First-principles data

## SiH2(SiH3)-SiH3 cluster (model of silicon) at the intermediate of aqueous oxidation of its Si-Si bond by H2O2, 4 further explicit waters, etchant at 1 mol/L, multistep oxidation; at this point: with the bond whole
B3LYP-D4/C-PCM results
Si–Si distance to the leaving group: 2.362 angstrom

## second transition state for aqueous NH2O⁻ cleaving the Si-Si bond of the Si model cluster SiF3-SiH3, 3 further explicit waters, etchant at 1 mol/L, associative path; at this point: Si-O forms and H transfer
B3LYP-D4/C-PCM results
Si–Si distance to the leaving group: 2.355 angstrom
magnitude of the imaginary wavenumber: 117 1/cm
silicon–oxygen separation along the forming bond: 2.565 angstrom
angle of the bond being formed to the leaving-group bond: 75 degrees

## third first-order saddle point for HF2⁻-induced rupture of the Si-Si bond in a Si(SiH3)F2-SiH3 cluster representing silicon, in aqueous solution, 1 further explicit water, etchant at 1 mol/L, associative path; at this point: Si-F forms and 2 H transfers
B3LYP-D4/C-PCM results
Si–Si distance to the leaving group: 4.008 angstrom
magnitude of the imaginary wavenumber: 314 1/cm
silicon–fluorine separation along the forming bond: 2.479 angstrom
angle of the bond being formed to the leaving-group bond: 80 degrees

## third transition state in the aqueous cleavage of the Si-Si bond of SiH3-SiH3 (a cluster model of silicon) by OH⁻, 6 further explicit waters, etchant at 1 mol/L, associative path; at this point: H transfer
B3LYP-D4/C-PCM results
Si–Si distance to the leaving group: 4.140 angstrom
magnitude of the imaginary wavenumber: 885 1/cm